Computed values

Compound  Symmetry  Case  Theory  Remark  Result
WSi₂ (tungsten silicide)  -  slab model of the (001) surface, about 12 Å thick, with As for the outermost Si  PBE+SOC  -  WF 4.90 eV
HfWN₂  No. 187  (112̄0) surface, 8.7 Å film  LDA  -  DOS within ~0.2 eV of E_F 0.456 states/eV per atom
Pt2SiGe  Pmc21  -  PBEsol  -  mean atomic volume 15.6 Å³/atom
Cu (copper)  -  (111) surface, 4.1 Å film  LDA  -  DOS within ~0.2 eV of E_F 0.351 states/eV per atom
Ni₂PAsS₂  No. 4  (001) surface, 16.9 Å film  PET-OMat-S (machine-learned potential)  -  surface energy per unit area 0.42 J m-2
Ru₃Ir₅  No. 38  -  LDA  -  DOS within ~0.4 eV of E_F 1.033 states/eV per atom
Al₂SeS  No. 187  Sn(Al) center (next to 1 Al and 3 S), 1 in 16  LDA  -  calculated electronic gap between occupied and empty levels 0.000 eV
Si₂CGe  No. 156  -  PBEsol  -  mean atomic volume 15.1 Å³/atom
Ti₂IrPtSi₄  No. 6  Hf(Ti) center (site 1 of 2), under +1.5% of biaxial strain in the (100) plane (on the ordered crystal's own axes), 12.5% Hf  LAK  -  DOS within ~0.4 eV of E_F 0.424 states/eV per atom
LaAlO3  I4/mcm  neutral La-on-Al antisite, 40-atom cell  PBE  -  average outward relaxation of the first-neighbor shell around the defect 0.266 angstrom; largest displacement magnitude among host-lattice atoms 0.362 angstrom
GaAlNP  R3m  (11-20) surface, 8.7 Å film  PBE+D4  -  E_vac − E_CBM 4.40 eV
Ca₁₂Bi₂PSb₃O₃  No. 42  -  PBEsol  -  crystallographic density D_x 4.333 g/cc; nearest-neighbor distance averaged over all atoms 2.631 angstrom; unit-cell edge length a 6.536 angstrom; b-axis lattice constant 19.56 angstrom; unit-cell parameter c 16.11 angstrom; average distance between Bi and its 9 nearest neighbours 3.273 angstrom
Ti₂HfCN₂  No. 164  -  r²SCAN  -  unit-cell edge length a 3.116 angstrom; unit-cell parameter c 7.512 angstrom
WMoSTe₃  No. 156  under +2.4% of biaxial strain in the (0001) plane (on the ordered crystal's own axes)  LDA  -  calculated electronic gap between occupied and empty levels 0.000 eV
Ni3Sn-type Mg₃Cd  -  (0001) surface, 10.2 Å film  PBE  -  nearest-neighbor distance averaged over all atoms 3.138 angstrom; film thickness measured between the outermost atomic centers 7.927 angstrom; minimum interatomic distance 3.131 angstrom
ScLuO3  C2/m  (001) surface, 5.9 Å film  LAK  doubtful: it includes the strain energy of another functional's geometry  surface energy per unit area 1.14 J m-2
wolframite indium orthotantalate  -  (001) surface, 10.4 Å film  LDA  doubtful: it includes the strain energy of another functional's geometry  surface energy per unit area 1.64 J m-2
MgZnO₂  -  slab model of the (112̄0) surface, about 8 Å thick ({110} on the underlying cubic axes), with Cu for the outermost Zn  PBEsol  -  E_vac − E_CBM 4.53 eV
TaSSe  No. 186  -  PBE+D3(BJ)  -  mean atomic volume 20.2 Å³/atom
ScAlN₂  No. 166  neutral N(Al) center, 28-atom cell, from the pure elements  PBEsol  -  defect formation enthalpy ΔH_f 8.26 eV
C16 Al₂Cu  -  Pt(Cu) center, 12.5% Pt  r²SCAN  -  unit-cell edge length a 6.015 angstrom; unit-cell parameter c 4.845 angstrom; doped-site bond distance d_avg, averaged over the 10 nearest neighbours 2.570 angstrom; per-atom volume change ΔV/V_0 1.597 %
Al₂CS  No. 160  -  r²SCAN+D3(BJ)  -  calculated smallest direct gap 2.179 eV
TaAsCl  No. 160  nanosheet, 1 layer  LDA  doubtful  WF 5.25 eV
HfSiC₂  No. 160  (112̄0) surface, 4.9 Å film  PBE  -  E_vac − E_CBM 3.63 eV